Calculated properties

crystal	space group	case	functional	remark	result
Au	#225	C bound to a monovacancy, exposed to CH4 and H2 at 1 bar each, equilibrium vacancy population, compound formation suppressed	r2SCAN+rVV10 on rescaled r2SCAN geometries	not checked against measurements	log10 of the solubility in C atoms per host atom (100 °C) -68.4; log10 of the solubility in C atoms per host atom (400 °C) -35.1; log10 of the solubility in C atoms per host atom (800 °C) -19.4
Nb2N	#162	C in an interstitial position (C(i)), C pushes one N aside and takes its lattice position, CH4/H2 atmosphere at 1 bar of each gas, barring compound formation	RPBE on rescaled r2SCAN geometries	not checked against measurements; the lowest interstitial has a host atom off its site, which may take a high barrier to reach; in the undisturbed crystal it would dissolve less, bind to vacancies more strongly and perhaps move faster	log10 of the solubility in C atoms per host atom (100 °C) -3.2
Re	P63/mmc	interstitial C, under 1 bar each of CH4 and H2, if no compound forms	r²SCAN	this method missed its lab check on heats of solution	log10 of the solubility in C atoms per host atom (100 °C) -9.9; log10 of the solubility in C atoms per host atom (400 °C) -3.3